Computed values

r²SCAN+rVV10 predicts that the band of the antisymmetric C-H stretch of CH3 bonded to O (2 modes per cell) at the reacting site after the step O-HfCl3* + MeOH → O-HfCl2(OMe)* + HCl (earlier: HfCl4 binds at O-H and loses Cl as HCl) on low-cristobalite SiO₂(101) (single-silanol coverage: 4.9 nm⁻²) (computational cell 1.6 nm² in area) (remark: the product may have lower forms) has a mean bond length ⟨r⟩ of the stretching bonds of 1.094 Å and a Cartesian force constant of the bonded pair projected onto the bond axis of 29.7 eV/Å².